First-principles data

Compound & Symmetry & Case & Method & Remark & Result \\
\hline
Co & P6$_3$/mmc & free-standing (0001) slab, 2.38 nm thick,, 12 atomic layers, 300 K, current along [1-100] & r²SCAN on rescaled PBEsol geometries & not checked against measurements & ballistic conductance per width 30.6 G₀/nm; ballistic conductance per cross-sectional area 0.988 ×10¹⁵ S/m²; ratio to the bulk's ballistic conductance per area 0.960; ratio to the bulk's conductivity (at the same constant relaxation time) 1.02; share of the ballistic conductance in the majority spin channel 53 % \\
HfSi$_2$ & Cmcm & free-standing (110) slab, 0.47 nm thick,, 8 atomic layers, both faces Si-terminated and cut 0.38 Å above the next Si layer, 300 K, current along [1-10] & PBEsol on rescaled r²SCAN geometries & not checked against measurements & ballistic conductance per width 2.25 G₀/nm; ballistic conductance per cross-sectional area 0.371 ×10¹⁵ S/m²; ratio to the bulk's ballistic conductance per area 1.44; ratio to the bulk's conductivity (at the same constant relaxation time) 1.21 \\
Al$_3$Pd$_2$ & P$\bar{3}$m1 & free-standing (10$\bar{1}$0) slab, 0.8 nm thick,, 7 atomic layers, both faces Al-terminated, 300 K, current along [1-210] & PBEsol + non-self-consistent spin-orbit coupling on rescaled r²SCAN geometries & not checked against measurements & ballistic conductance per width 4.52 G₀/nm; ballistic conductance per cross-sectional area 0.437 ×10¹⁵ S/m²; ratio to the bulk's ballistic conductance per area 0.787; ratio to the bulk's conductivity (at the same constant relaxation time) 0.583 \\
TiSi2 & Cmcm & free-standing 1.58 nm thick (010) film, 11 atomic layers, both faces Si-terminated and cut 1.99 Å above the next Ti layer, 300 K, current along [001] & RPBE on rescaled r²SCAN geometries & not checked against measurements & ballistic conductance per width 10.8 G₀/nm; ballistic conductance per cross-sectional area 0.524 ×10¹⁵ S/m²; ratio to the bulk's ballistic conductance per area 1.43; ratio to the bulk's conductivity (at the same constant relaxation time) 1.40 \\